clean Ta(110) surface, surface Ta atom (bonded to 10 Ta, and to O of the adsorbate; 0.1 Å above the adsorbate-free surface's top heavy atom; one of 4 alike) beside reacted H2O2 (split into 2 × OH (on Ta)), surface coverage 0.81 nm⁻² by RPBE ΔSCF on r²SCAN+rVV10 geometries (remark: other products may be lower) -> core-level Ta 4f7/2 binding energy (from the Fermi level, calibrated to one measured line) 22.13 eV, core-level Ta 4f7/2 binding-energy shift (relative to the substrate's own line) 0.57 eV
bare cubic TaN(100), distorted, surface Ta atom (bonded to 5 N and H, and to C of the adsorbate; 0.6 Å below the adsorbate-free surface's top heavy atom; one of 2 alike) beside intact adsorbed AlEt3, coverage 0.65 per nm² by PBEsol ΔSCF on r²SCAN+rVV10 geometries (remark: its lab check passed, but had no case like this; the thin slab distorts; the surface is metastable, as it has a lower form; the slab is probably too thin, so it may be 0.4 eV off; its calibration, in a metal, may not carry over) -> core-level Ta 4f7/2 binding energy (from the Fermi level, calibrated to one measured line) 23.72 eV